## the gas-phase dissociative electron attachment e⁻ + AlMe2(OH) → AlMe(OH) + CH3⁻
r2SCAN-D4//ωB97X-D3(BJ) results
remark: not checked against measurements
thermochemical threshold energy at 0 K: 3.36 eV